DFT results

Formula & Space group & Functional & Remark & Enthalpy of mixing ΔH_mix from the R3m end members Cd2Hg3S2Te3 and Zn2Hg3S2Te3 [meV per atom] \\
\hline
Zn3CdHg6S4Te6 & Pm & r²SCAN & doubtful: the cell and its end members may not have kept one structure & 11.68 \\